Simulation summary

(100) tetragonal CsNaPo surface (P4/nmm), film thickness 13.4 Å / rSCAN / E_vac − E_CBM: 2.2 eV
(100) orthorhombic Cu₂GeSe₃ surface (Cmc2₁), film thickness 11.7 Å / r²SCAN+D3(BJ)-ATM / E_vac − E_CBM: 4.2 eV
ordered GaTe₀.₅S₀.₅, v_Ga⁰ (next to 1 Ga, 2 S and 1 Te) in a sheet, calculated in a cell of 32 atoms / HISS (remark: doubtful) / E_vac − E_CBM: 6.1 eV
(100) orthorhombic ordered Sn₀.₅Ge₀.₂₅Si₀.₂₅ surface (Ama2), 8.5 Å thick hydrogen-passivated film / r2SCAN / E_vac − E_CBM: 3.6 eV
La₂OS₂, (010) slab, about 8 Å thick, orientation given in the ordered crystal's axes, with selenium in place of the outermost sulfur / HISS / E_vac − E_CBM: 2.7 eV
(100) monoclinic Ba₂CaB₂S₆ surface (C2/m), film thickness 14.9 Å / LDA / E_vac − E_CBM: 2.6 eV
NaHgF3 (R3c), (11-20) surface, 8.8 Å film / HSE06 / E_vac − E_CBM: 4.4 eV
(100) monoclinic ordered Sn₀.₂₅Ge₀.₇₅ surface (C2), 4.2 Å thick hydrogen-passivated film / LDA / E_vac − E_CBM: 3.3 eV